Computed values

crystal	system	functional	remark	defect charge q stable over the whole Si0.5Ge0.5 bandgap [e]
O vacancy with added 2 H near the interface of SiO2 on Si0.5Ge0.5(001) strained to Si	z = 0.3 Å into Si0.5Ge0.5, with z = 0 at interface 1	HISS	one site in one model; shallow levels aren't counted	0.00